Simulation summary

At the HSE12 level, barium iron oxide (BaFe4O7) (P6_3/m) (uniaxial [1-100] strain of +2.25%, laterally clamped) (remark: not the ground state) shows a theoretical E_gap of 3.35 eV.
At the LAK level, La2GaAl2Ge (P-6m2) (remark: doubtful: it includes the strain energy of another functional's geometry) shows an enthalpy of formation of -0.72 eV per atom.